compound & case & method & remark & result \\
\hline
a-Si4O5N2 & reaction Si-O + H2 → Si-H + H-O of one molecule with one Si-O bond, one representative Si–O–Si bridge (angle 139°, bond to be broken 1.65 Å), attacked Si linked to 2 O and 2 N, leaving O to 2 Si, molecule alongside but not yet reacted & r2SCAN+rVV10 & a learned potential made the glass & distance from the attacked Si to the leaving O 1.65 Å; distance from the attacked Si to the molecule's attacking H 3.10 Å; distance from the molecule's attacking H to the transferred H 0.74 Å; distance from the leaving O to the transferred H 2.43 Å \\
phosphosilicate glass with one P to eight Si (modelled as Si32P4O74) & reaction Si-O + H2S → Si-SH + H-O of one molecule with one Si-O bond, at one 1.62 Å bond picked as typical, with the attacked Si bonded to 4 O, and the leaving O to 2 Si at an angle of 148° to the bond, with the molecule beside it, before it reacts & r2SCAN+rVV10 & the glass is a bond-switching model & distance from the attacked Si to the leaving O 1.63 Å; distance from the attacked Si to the molecule's S 3.56 Å; distance from the molecule's S to the transferred H 1.34 Å; distance from the leaving O to the transferred H 2.45 Å \\
Si28B6P4O75 model of BPSG with three B and two P for every 14 Si & reaction Si-O + HBr → Si-Br + H-O of one molecule with one Si-O bond, product structure from scission of a representative 1.63 Å bond in a 141° Si–O–Si bridge, target Si originally bound to 4 O, departing O to 2 Si & r2SCAN+rVV10 & the glass is a bond-switching model & distance from the attacked Si to the leaving O 3.16 Å; distance from the attacked Si to the molecule's Br 2.23 Å; distance from the molecule's Br to the transferred H 2.40 Å; distance from the leaving O to the transferred H 0.97 Å \\
BSG oxide with a 4:15 B-to-Si atomic ratio (simulation cell Si30B8O72) & reaction Si-O + H2 → Si-H + H-O of one molecule with one Si-O bond, at one 1.63 Å bond picked for a low transition state and for a low product, with the attacked Si bonded to 4 O, and the leaving O to 1 B and 1 Si at an angle of 137° to the bond, in the product & r2SCAN+rVV10 & the glass is a bond-switching model & distance from the attacked Si to the leaving O 2.84 Å; distance from the attacked Si to the molecule's attacking H 1.47 Å; distance from the molecule's attacking H to the transferred H 2.24 Å; distance from the leaving O to the transferred H 0.97 Å \\
a-HfSiO4 & reaction Si-O + HCl → Si-Cl + H-O of one molecule with one Si-O bond, product state of a bond of 1.65 Å taken as typical, attacked Si having 4 O neighbours, leaving O having 1 Si and 2 Hf neighbours at 95° and 127° from the bond & r2SCAN+rVV10 & a learned potential made the glass; other bonds change too; the molecule splits at another bond first & distance from the attacked Si to the leaving O 3.04 Å; distance from the attacked Si to the molecule's Cl 2.12 Å; distance from the molecule's Cl to the transferred H 2.28 Å; distance from the leaving O to the transferred H 0.98 Å \\
amorphous La2Si2O7 & reaction Si-O + HCl → Si-Cl + H-O of one molecule with one Si-O bond, at one 1.61 Å bond picked for a low transition state, with the attacked Si bonded to 4 O, and the leaving O to 1 Si and 2 La at angles of 99° and 109° to the bond, in the product & r2SCAN+rVV10 & a learned potential made the glass; other bonds change too; the molecule falls apart with no barrier; the attacked bond doesn't fully break & distance from the attacked Si to the leaving O 1.71 Å; distance from the attacked Si to the molecule's Cl 2.35 Å; distance from the molecule's Cl to the transferred H 2.51 Å; distance from the leaving O to the transferred H 1.00 Å \\
a-Hf2Si2O5N2 & reaction Si-O + NH3 → Si-NH2 + H-O of one molecule with one Si-O bond, at one 1.6 Å bond picked as typical, with the attacked Si bonded to 2 O and 2 N, and the leaving O to 1 Si and 2 Hf at angles of 94° and 154° to the bond, in the product & r2SCAN+rVV10 & a learned potential made the glass; other bonds change too & distance from the attacked Si to the leaving O 3.72 Å; distance from the attacked Si to the molecule's N 1.74 Å; distance from the molecule's N to the transferred H 3.30 Å; distance from the leaving O to the transferred H 1.00 Å \\
amorphous SiOCN with 11 at.% H (Si40O40N18C10H14 model) & reaction Si-O + HCl → Si-Cl + H-O of one molecule with one Si-O bond, at one 1.63 Å bond picked for a low transition state and for a low product, with the attacked Si bonded to 4 O, and the leaving O to 2 Si at an angle of 144° to the bond, with the molecule beside it, before it reacts & r2SCAN+rVV10 & the glass is a bond-switching model & distance from the attacked Si to the leaving O 1.63 Å; distance from the attacked Si to the molecule's Cl 4.32 Å; distance from the molecule's Cl to the transferred H 1.30 Å; distance from the leaving O to the transferred H 5.39 Å \\
low-density amorphous SiO2 & reaction Si-O + H2 → Si-H + H-O of one molecule with one Si-O bond, product structure from scission of a representative 1.61 Å bond in a 125° Si–O–Si bridge, target Si originally bound to 4 O, departing O to 2 Si & r2SCAN+rVV10 & the glass is a bond-switching model & distance from the attacked Si to the leaving O 3.09 Å; distance from the attacked Si to the molecule's attacking H 1.46 Å; distance from the molecule's attacking H to the transferred H 4.17 Å; distance from the leaving O to the transferred H 0.96 Å \\